Computed values

- A-lanthanum oxide, Ni at the La position (Ni_{La}): r²SCAN distance from the Ni atom to its nearest neighbour, O (charge +3) 1.87 Å, displacement of the Ni atom from the lattice site (charge +3) 0.78 Å, distance from the Ni atom to its nearest neighbour, O (charge 0) 1.79 Å, displacement of the Ni atom from the lattice site (charge 0) 1.07 Å, distance from the Ni atom to its nearest neighbour, O (charge -1) 2.00 Å, displacement of the Ni atom from the lattice site (charge -1) 0.75 Å
- isolated neutral Br–Ta diatomic system, lowest electronic state found: scalar-relativistic r2SCAN highest occupied orbital energy (0.8 Å apart) -4.08 eV, highest occupied orbital energy (0.9 Å apart) -4.25 eV, highest occupied orbital energy (1 Å apart) -4.41 eV, highest occupied orbital energy (1.1 Å apart) -4.20 eV, highest occupied orbital energy (1.2 Å apart) -4.01 eV, highest occupied orbital energy (1.3 Å apart) -4.67 eV
- isolated neutral Ba–Ba atom pair, lowest electronic state found, relative to the separate atoms: scalar-relativistic ωB97M-V (remark: not checked against measurements) interaction energy (0.8 Å apart) 813.3 eV, interaction energy (0.9 Å apart) 526.5 eV, interaction energy (1 Å apart) 353.7 eV, interaction energy (1.1 Å apart) 247.7 eV, interaction energy (1.2 Å apart) 178.2 eV, interaction energy (1.3 Å apart) 129.8 eV
- polar orthorhombic (Pca21) ZrO2 with Co on 6.25% of the cation sites and compensating vacancies on 3.12% of the O sites, stress-free, one quasi-random Zr30Co2O62 cell: r2SCAN+rVV10 (remark: not checked against measurements) Hill bulk modulus 196 GPa, Hill shear modulus 94 GPa
- ScF3(100), fivefold site, reaction Sc* + F* + SiI4(g) → ScI* + SiFI3(g) at a top Sc atom (originally bonded to 5 F), 1.62 nm² cell: RPBE//r2SCAN+rVV10 (remark: not checked against measurements) reaction energy of the ligand's uptake -0.12 eV
- Σ3 (110)//(114) asymmetric [1-10] tilt grain boundary in cubic diamond Ge: GGA-PBEsol (remark: not checked against measurements; may depend on the cell's size) grain boundary energy 0.328 J/m²
- the reaction SiClI* → SiI* + Cl* on Ru/Si-terminated CsCl-type RuSi(110): RPBE//rev-vdW-DF2 (remark: not checked against measurements) reaction energy (each species adsorbed separately) 0.45 eV
- bare Co(0001) slab, reaction BuPO3H2 → O2P(OH)Bu* + H* (by O-H scission; BuPO3H2 = butylphosphonic acid), 1.47 nm² cell: r2SCAN+rVV10 (remark: not checked against measurements) reaction energy (from the separated reactants to the adsorbed products, with the surface annealed) -2.53 eV
- gas-phase electron-impact dissociative ionization BHCl + e⁻ → Cl⁺ + BH + 2e⁻: ωB97M-V//ωB97X-D3(BJ) (remark: not checked against measurements) thermochemical threshold energy at 0 K 17.38 eV
- rhombohedral bismuth telluride (R-3m, #166), Al replacing Bi, chemical potentials referenced to the elemental phases: r2SCAN+rVV10 with HSE06 band edges (remark: not checked against measurements) formation energy with Fermi level in mid gap -0.16 eV, most stable charge with Fermi level in mid gap 0.00 e
- aluminum- and titanium-doped Pca2_1 HfO2 with the two dopants on 6.25% and 3.12% of the cation sites respectively and 1.56% of the O sites vacant for charge compensation, stress-free, one quasi-random Hf29Al2TiO63 cell: DFT-LDA mean static permittivity (at fixed strain) 23.7, static permittivity along the long axis a (at fixed strain) 19.3, static permittivity along b (at fixed strain) 25.0, static permittivity along the polar axis c (at fixed strain) 26.8
- the gas-phase dissociative ionization e⁻ + Ag(NH3) → Ag⁺ + NH3 + 2 e⁻: CCSD(T)//ωB97X-D3(BJ) (remark: not checked against measurements) thermochemical threshold energy at 0 K 7.79 eV